ωB97M-V/SMD//B3LYP-D4 predicts that TS1 for Si-Ge cleavage of SiH(GeH$_3$)(OH)-GeH$_3$ (SiGe cluster model) by aqueous F⁻ (3 further explicit waters, etchant at 1 mol/L, associative path; at this point: Si-F forms) has a Wiberg bond index of the Si–Ge bond to the leaving group of 0.86, a net atomic charge of the silicon centre from intrinsic atomic orbitals of 0.89 e, an IAO partial charge of the leaving germanium atom of 0.10 e and a forming-bond Si–F Wiberg index of 0.20. ωB97M-V/SMD//B3LYP-D4 gives the first transition state in the aqueous cleavage of the Si-Ge bond of SiH2(OH)-Ge(SiH3)3 (a cluster model of SiGe) by HF (3 further explicit waters, etchant at 1 mol/L, associative path; at this point: Si-F forms and 2 H transfers) a Wiberg bond index of the Si–Ge bond to the leaving group of 0.89, a net atomic charge of the silicon centre from intrinsic atomic orbitals of 0.97 e, an IAO partial charge of the leaving germanium atom of -0.34 e and a forming-bond Si–F Wiberg index of 0.32. ωB97M-V/SMD//B3LYP-D4 predicts that the first transition state in the aqueous cleavage of the Si-Ge bond of Si(OSiH3)(GeH3)2-GeH3 (a cluster model of SiGe under its native oxide) by F⁻ (3 further explicit waters, etchant at 1 mol/L, associative path; at this point: Si-F forms) has a Wiberg bond index of the Si–Ge bond to the leaving group of 0.95, a net atomic charge of the silicon centre from intrinsic atomic orbitals of 0.72 e, an IAO partial charge of the leaving germanium atom of 0.22 e and a forming-bond Si–F Wiberg index of 0.12. ωB97M-V/SMD//B3LYP-D4 predicts that TS1 for Si-Ge cleavage of SiH(GeH$_3$)(SiH$_3$)-GeH$_3$ (SiGe cluster model) by aqueous F⁻ (3 further explicit waters, etchant at 1 mol/L, associative path; at this point: Si-F forms) has a Wiberg bond index of the Si–Ge bond to the leaving group of 0.81, a net atomic charge of the silicon centre from intrinsic atomic orbitals of 0.35 e, an IAO partial charge of the leaving germanium atom of 0.05 e and a forming-bond Si–F Wiberg index of 0.21. ωB97M-V/SMD//B3LYP-D4 gives the first intermediate in the aqueous cleavage of the Si-Ge bond of Si(OSiH3)(GeH3)2-GeH3 (a cluster model of SiGe under its native oxide) by OH⁻ (3 further explicit waters, etchant at 1 mol/L, associative path; at this point: adduct) a Wiberg bond index of the Si–Ge bond to the leaving group of 0.89, a net atomic charge of the silicon centre from intrinsic atomic orbitals of 0.90 e and an IAO partial charge of the leaving germanium atom of 0.13 e. ωB97M-V/SMD//B3LYP-D4 predicts that the first intermediate on the reaction profile for Si-Ge bond breaking in water with HF as the etchant (SiGe represented by the Si(GeH$_3$)F$_2$-GeH$_3$ cluster) (3 further explicit waters, etchant at 1 mol/L, associative path; at this point: adduct) has a Wiberg bond index of the Si–Ge bond to the leaving group of 0.91, a net atomic charge of the silicon centre from intrinsic atomic orbitals of 1.27 e and an IAO partial charge of the leaving germanium atom of 0.14 e. ωB97M-V/SMD//B3LYP-D4 predicts that the second transition state in the aqueous oxidation of the Si-Ge bond of Si(SiH3)2(OH)-GeH3 (a cluster model of SiGe) by peracetic acid (3 further explicit waters, etchant at 1 mol/L, multistep oxidation; at this point: Ge-O forms, Si-Ge breaks and O-O breaks) has a Wiberg bond index of the Si–Ge bond to the leaving group of 0.77, a net atomic charge of the silicon centre from intrinsic atomic orbitals of 0.78 e and an IAO partial charge of the leaving germanium atom of 0.15 e. ωB97M-V/SMD//B3LYP-D4 predicts that the first intermediate on the reaction path for Si–Ge cleavage by HF$_2$⁻(aq) in SiGe modeled as the SiH$_2$(OH)-Ge(GeH$_3$)$_3$ cluster (3 further explicit waters, etchant at 1 mol/L, associative path; at this point: adduct) has a Wiberg bond index of the Si–Ge bond to the leaving group of 0.89, a net atomic charge of the silicon centre from intrinsic atomic orbitals of 0.98 e, an IAO partial charge of the leaving germanium atom of -0.19 e and a Wiberg bond index of the newly formed Si–F bond of 0.38. ωB97M-V/SMD//B3LYP-D4 gives the first transition state in the aqueous oxidation of the Si-Ge bond of SiH(GeH3)2-GeH3 (a cluster model of SiGe) by peracetic acid (3 further explicit waters, etchant at 1 mol/L, multistep oxidation; at this point: Si-O forms and 2 H transfers) a Wiberg bond index of the Si–Ge bond to the leaving group of 0.94, a net atomic charge of the silicon centre from intrinsic atomic orbitals of 0.35 e, an IAO partial charge of the leaving germanium atom of 0.20 e and a forming-bond Si–O Wiberg index of 0.24. ωB97M-V/SMD//B3LYP-D4 predicts that the second intermediate in the aqueous cleavage of the Si-Ge bond of SiF3-GeH3 (a cluster model of SiGe) by F⁻ (3 further explicit waters, etchant at 1 mol/L, associative path; at this point: adduct) has a Wiberg bond index of the Si–Ge bond to the leaving group of 0.78, a net atomic charge of the silicon centre from intrinsic atomic orbitals of 1.74 e, an IAO partial charge of the leaving germanium atom of 0.01 e and a Wiberg bond index of the newly formed Si–O bond of 0.34. ωB97M-V/SMD//B3LYP-D4 predicts that the first transition state in the aqueous oxidation of the Si-Ge bond of SiH-Ge at a corner of a ten-atom cage cut from silicon and capped with H, as on a (111) face, with Si elsewhere (a cluster model of SiGe) by H2O2 (3 further explicit waters, etchant at 1 mol/L, multistep oxidation; at this point: Si-O forms and 2 H transfers) has a Wiberg bond index of the Si–Ge bond to the leaving group of 0.71, a net atomic charge of the silicon centre from intrinsic atomic orbitals of 0.37 e, an IAO partial charge of the leaving germanium atom of -0.11 e and a forming-bond Si–O Wiberg index of 0.33. ωB97M-V/SMD//B3LYP-D4 predicts that TS1 for Si-Ge hydrolysis of Si(GeH$_3$)$_2$F-GeH$_3$ (SiGe cluster model) in water (3 further explicit waters, in pure water, associative path; at this point: Si-O forms and 2 H transfers) has a Wiberg bond index of the Si–Ge bond to the leaving group of 0.94, a net atomic charge of the silicon centre from intrinsic atomic orbitals of 0.74 e, an IAO partial charge of the leaving germanium atom of 0.18 e and a forming-bond Si–O Wiberg index of 0.43. ωB97M-V/SMD//B3LYP-D4 predicts that the third transition state in the aqueous oxidation of the Si-Ge bond of SiH(OH)2-GeH3 (a cluster model of SiGe) by H2O2 (3 further explicit waters, etchant at 1 mol/L, multistep oxidation; at this point: Ge-O forms, Si-Ge breaks, O-O breaks and H transfer) has a Wiberg bond index of the Si–Ge bond to the leaving group of 0.63, a net atomic charge of the silicon centre from intrinsic atomic orbitals of 1.39 e and an IAO partial charge of the leaving germanium atom of 0.12 e. ωB97M-V/SMD//B3LYP-D4 predicts that the transition state in the aqueous oxidation of the Si-Ge bond of SiH(GeH3)(SiH3)-GeH3 (a cluster model of SiGe) by peracetic acid (3 further explicit waters, etchant at 1 mol/L, one-step oxidation; at this point: Si-O forms, Ge-O forms, Si-Ge breaks, O-O breaks and H transfer) has a Wiberg bond index of the Si–Ge bond to the leaving group of 0.76, a net atomic charge of the silicon centre from intrinsic atomic orbitals of 0.45 e, an IAO partial charge of the leaving germanium atom of 0.20 e and a forming-bond Si–O Wiberg index of 0.43. ωB97M-V/SMD//B3LYP-D4 gives the first transition state in the aqueous oxidation of the Si-Ge bond of Si(OSiH3)2(GeH3)-GeH3 (a cluster model of SiGe under its native oxide) by H2O2 (3 further explicit waters, etchant at 1 mol/L, multistep oxidation; at this point: Si-O forms and H transfer) a Wiberg bond index of the Si–Ge bond to the leaving group of 0.89, a net atomic charge of the silicon centre from intrinsic atomic orbitals of 1.11 e, an IAO partial charge of the leaving germanium atom of 0.17 e and a forming-bond Si–O Wiberg index of 0.36. ωB97M-V/SMD//B3LYP-D4 predicts that TS1 for aqueous NH$_3$-assisted Si–Ge hydrolysis of the SiGe model cluster SiH$_2$(GeH$_3$)-GeH$_3$ (3 further explicit waters, etchant at 1 mol/L, direct path with no adduct; at this point: Si-O forms, Si-Ge breaks and H transfer) has a Wiberg bond index of the Si–Ge bond to the leaving group of 0.73, a net atomic charge of the silicon centre from intrinsic atomic orbitals of 0.56 e, an IAO partial charge of the leaving germanium atom of 0.00 e and a forming-bond Si–O Wiberg index of 0.34. ωB97M-V/SMD//B3LYP-D4 predicts that the first saddle point on the reaction path for Si–Ge bond rupture by HF in water-solvated SiH$_2$F-GeH$_3$ (cluster model for SiGe) (3 further explicit waters, etchant at 1 mol/L, associative path; at this point: Si-F forms and H transfer) has a Wiberg bond index of the Si–Ge bond to the leaving group of 0.97, a net atomic charge of the silicon centre from intrinsic atomic orbitals of 0.95 e, an IAO partial charge of the leaving germanium atom of 0.19 e and a forming-bond Si–F Wiberg index of 0.15. ωB97M-V/SMD//B3LYP-D4 predicts that the first transition state in the aqueous oxidation of the Si-Ge bond of Si(GeH3)(OH)2-GeH3 (a cluster model of SiGe) by HO2⁻ (3 further explicit waters, etchant at 1 mol/L, multistep oxidation; at this point: Si-O forms) has a Wiberg bond index of the Si–Ge bond to the leaving group of 0.90, a net atomic charge of the silicon centre from intrinsic atomic orbitals of 1.17 e, an IAO partial charge of the leaving germanium atom of 0.16 e and a forming-bond Si–O Wiberg index of 0.18. ωB97M-V/SMD//B3LYP-D4 gives the second transition state in the aqueous oxidation of the Si-Ge bond of SiHF2-GeH3 (a cluster model of SiGe) by peracetic acid (3 further explicit waters, etchant at 1 mol/L, multistep oxidation; at this point: Ge-O forms, Si-Ge breaks, O-O breaks and H transfer) a Wiberg bond index of the Si–Ge bond to the leaving group of 0.72, a net atomic charge of the silicon centre from intrinsic atomic orbitals of 1.41 e and an IAO partial charge of the leaving germanium atom of 0.14 e. ωB97M-V/SMD//B3LYP-D4 predicts that the second transition state of Si-Ge bond breaking during aqueous etching of SiGe with HF (modeled by the SiH$_3$-GeH$_3$ cluster) (3 further explicit waters, etchant at 1 mol/L, associative path; at this point: Si-Ge breaks and 2 H transfers) has a Wiberg bond index of the Si–Ge bond to the leaving group of 0.16, a net atomic charge of the silicon centre from intrinsic atomic orbitals of 1.03 e and an IAO partial charge of the leaving germanium atom of -0.33 e. ωB97M-V/SMD//B3LYP-D4 predicts that the first intermediate in the aqueous cleavage of the Si-Ge bond of SiH2(GeH3)-GeH3 (a cluster model of SiGe) by HO2⁻ (keeping its O-O bond) (3 further explicit waters, etchant at 1 mol/L, associative path; at this point: adduct) has a Wiberg bond index of the Si–Ge bond to the leaving group of 0.69, a net atomic charge of the silicon centre from intrinsic atomic orbitals of 0.61 e, an IAO partial charge of the leaving germanium atom of -0.04 e and a Wiberg bond index of the newly formed Si–O bond of 0.42. ωB97M-V/SMD//B3LYP-D4 predicts that the first intermediate in the aqueous cleavage of the Si-Ge bond of Si(OSiH3)3-GeH3 (a cluster model of SiGe under its native oxide) by OH⁻ (3 further explicit waters, etchant at 1 mol/L, associative path; at this point: adduct) has a Wiberg bond index of the Si–Ge bond to the leaving group of 0.83, a net atomic charge of the silicon centre from intrinsic atomic orbitals of 1.55 e and an IAO partial charge of the leaving germanium atom of 0.09 e. ωB97M-V/SMD//B3LYP-D4 gives TS1 for Si-Ge hydrolysis of Si(SiH$_3$)$_2$(OH)-GeH$_3$ (SiGe cluster model) in water (3 further explicit waters, in pure water, direct path with no adduct; at this point: Si-O forms, Si-Ge breaks and H transfer) a Wiberg bond index of the Si–Ge bond to the leaving group of 0.62, a net atomic charge of the silicon centre from intrinsic atomic orbitals of 0.80 e, an IAO partial charge of the leaving germanium atom of -0.09 e and a forming-bond Si–O Wiberg index of 0.44. ωB97M-V/SMD//B3LYP-D4 predicts that the second intermediate along the pathway by which HF breaks the Si–Ge bond of SiH$_2$(GeH$_3$)-GeH$_3$ (a cluster representing SiGe) in water (3 further explicit waters, etchant at 1 mol/L, associative path; at this point: with the bond broken and a new group on the center) has a Wiberg bond index of the Si–Ge bond to the leaving group of 0.04, a net atomic charge of the silicon centre from intrinsic atomic orbitals of 0.91 e, an IAO partial charge of the leaving germanium atom of -0.27 e and a Wiberg bond index of the newly formed Si–F bond of 0.57.